{"compound": "orthorhombic potassium yttrium nickel carbide KY2NiC5", "space_group": "Pmn2_1, #31", "method": "r²SCAN", "V/N [Å³/atom]": 16}
{"compound": "rhombohedral C2NTi5", "space_group": "R-3m, #166", "method": "r²SCAN", "V/N [Å³/atom]": 12}
{"compound": "D022 Al3V", "space_group": "I4/mmm, #139", "method": "r²SCAN", "V/N [Å³/atom]": 14}
{"compound": "Sn2GeN4", "space_group": "Fd-3m", "method": "r²SCAN", "V/N [Å³/atom]": 12}
{"compound": "Ti2AlN", "space_group": "P63/mmc", "method": "r²SCAN", "V/N [Å³/atom]": 13}
{"compound": "hexagonal tantalum nitride Ta3N", "space_group": "P6_322, #182", "method": "r²SCAN", "V/N [Å³/atom]": 15}
{"compound": "orthorhombic titanium vanadium tungsten boride TiV4WB2", "space_group": "Amm2, #38", "method": "r²SCAN", "V/N [Å³/atom]": 12}
{"compound": "MnFeB2", "space_group": "I41md", "method": "r²SCAN", "V/N [Å³/atom]": 8}
{"compound": "rhombohedral hafnium niobium zinc boride Hf4Nb2ZnB10", "space_group": "R-3m, #166", "method": "r²SCAN", "V/N [Å³/atom]": 11}
{"compound": "orthorhombic strontium indium oxide Sr7In3O2", "space_group": "Cmmm, #65", "method": "r²SCAN", "V/N [Å³/atom]": 29}
{"compound": "tetragonal lithium protactinium nitride LiPaN2", "space_group": "I4_1/amd, #141", "method": "r²SCAN", "V/N [Å³/atom]": 14}
{"compound": "rock-salt CHf", "method": "r²SCAN+rVV10", "V/N [Å³/atom]": 12}
{"compound": "rhombohedral TiTa4VW4 intermetallic", "space_group": "R-3m, #166", "method": "r²SCAN", "V/N [Å³/atom]": 16}
{"compound": "hexagonal zirconium titanium beryllium germanide Zr3Ti3BeGe2", "space_group": "P-62m, #189", "method": "GGA-PBEsol", "V/N [Å³/atom]": 17}
{"compound": "Ca2CdZnZr2Ti2O12", "space_group": "P42", "method": "r²SCAN", "V/N [Å³/atom]": 12}
{"compound": "trigonal magnesium sulfide Mg3S4", "space_group": "P-3m1, #164", "method": "r²SCAN", "V/N [Å³/atom]": 19}